Simulation summary

gas-phase oxidative addition NbHCp2 + H2O → NbH2Cp2(OH) / PBE0-D3(BJ) on a saddle from the learned potential OrbMol-v2 (remark: not checked against measurements; DFT didn't confirm this saddle) / transition-state electronic energy relative to the separated reactants, triplet path 237.2 kJ mol⁻¹
the gas-phase ligand exchange Ti(N(CH3)2)2Cl2 + Zn(C2H5)2 → Ti(N(CH3)2)2(C2H5)Cl + Zn(C2H5)Cl / ωB97M-V on a saddle from the learned potential OrbMol-v2 (remark: not checked against measurements; DFT didn't confirm this saddle) / singlet transition-state energy without ZPE relative to the free reactants -15.1 kJ mol⁻¹
gas-phase oxygen transfer Ru(CH3)Cp(CO) + N2O → RuO(CH3)Cp(CO) + N2 / ωB97M-V on a saddle from the learned potential OrbMol-v2 (remark: not checked against measurements; DFT didn't confirm this saddle; a far lower saddle may exist) / transition-state electronic energy relative to the separated reactants, triplet path, step 2 of 2 48.0 kJ mol⁻¹
NH<sub>3</sub> oxidative addition at the (acac)Cu fragment to form (acac)CuH(NH<sub>2</sub>) in the gas phase, acac: acetylacetonate / PBE0-D3(BJ) on a saddle from the learned potential OrbMol-v2 (remark: not checked against measurements; DFT didn't confirm this saddle) / singlet transition-state energy without ZPE relative to the free reactants 78.6 kJ mol⁻¹